First-principles data

compound; symmetry; system; method; remark; result
Ta5Mo; C2/m; -; EAM (force field); without LO-TO splitting; highest Γ-point phonon frequency 191 cm⁻¹
Na2PRb; Pmmn; -; PET-MAD-S 1.6 (machine-learned potential); -; volume 29.4 Å^3/atom
CdTiO3 (cadmium titanate); Pmc21; vanadium-on-Ti substitution, 1 out of 8; DFT-LDA; -; "total magnetic moment per cell 1 μ_B; largest on-site spin moment 0.940 μ_B"
CPZr3; Cmcm; -; OFR2; doubtful: it includes the strain energy of another functional's geometry; E_form -1.17 eV/atom
Y5Ge3; P63/mcm; Al substituting for Ge, 1 in 12; r2SCAN+rVV10; -; ΔE_sub 1.62 eV
BaCaH2Mg2P2; Imma; -; r²SCAN; -; E_form -0.92 eV/atom
La3N3Ni2P2(100); I4/mmm; film 3.8 angstroms in thickness; r²SCAN; -; "nearest-neighbor distance averaged over all atoms 2.064 Å; slab thickness d between the centres of the outermost atoms 3.032 Å; shortest interatomic contact 1.747 Å"
Al4BGa3N8; Cm; neutral point defect Ga_Al (site 2 of 3), 32 atoms/cell; r2SCANh; -; "calculated maximum bandgap in the neighbourhood of the Fermi energy 4.100 eV; calculated energy gap between occupied and unoccupied states 4.100 eV"
In6O12Te; R-3; point defect S_O (2-fold site), 8.33% S doping; mBJ; -; median photon energy of the optical transitions 9.531 eV
CaCu4Si3; P4/mmm; -; r²SCAN; -; "unit cell dimension a 4.012 Å; c 7.526 Å"
OSc2(11-20); P-3m1; film 4.8 angstroms in thickness; vdW-DF3-opt1; -; WF 3.16 eV
Pt9Ge5As; Pm; close pair; GGA-PBEsol; -; density of states within about 0.4 eV of the Fermi energy 0.390 states/eV per atom